{"compound": "C14H24N2NiO15P4", "space_group": "C2/c, monoclinic", "method": "mBEEF", "net magnetic moment μ [μB per atom]": 0.03}
{"compound": "MnO6SrW", "space_group": "P312, trigonal", "method": "HSE06", "net magnetic moment μ [μB per atom]": 0.33}
{"compound": "Se4Ta2V", "space_group": "C2/m, monoclinic", "method": "BEEF-vdW", "net magnetic moment μ [μB per atom]": 0.32}
{"compound": "CoCu3", "space_group": "P4/nmm, tetragonal", "method": "HSE06", "net magnetic moment μ [μB per atom]": 0.47}
{"compound": "CdFeIr2", "space_group": "Fm-3m", "method": "HSE06", "net magnetic moment μ [μB per atom]": 1.10}
{"compound": "ScPt2Ni", "space_group": "I4/mmm", "method": "r2SCAN", "net magnetic moment μ [μB per atom]": 0.19}
{"compound": "TaMnNiRh", "space_group": "I-4m2", "method": "PBEsol+SOC", "net magnetic moment μ [μB per atom]": 0.00}
{"compound": "NaO2Tb", "space_group": "R-3m, rhombohedral", "method": "rMS-RPBEl", "net magnetic moment μ [μB per atom]": 1.50}
{"compound": "CoFe2Mn3", "space_group": "P2/m, monoclinic", "system": "biaxially strained by -1.5% in the (010) plane", "method": "PBEsol+SOC", "net magnetic moment μ [μB per atom]": 0.00}
{"compound": "GeMn2Ru4Si", "space_group": "P4/mmm, tetragonal", "method": "HSE06", "net magnetic moment μ [μB per atom]": 0.79}
{"compound": "AlCo2Cu4", "space_group": "C2/m, monoclinic", "method": "TM", "net magnetic moment μ [μB per atom]": 0.31}
{"compound": "Fe3GaMg2", "space_group": "R-3m, rhombohedral", "method": "optB88-vdW+SOC", "net magnetic moment μ [μB per atom]": 1.02}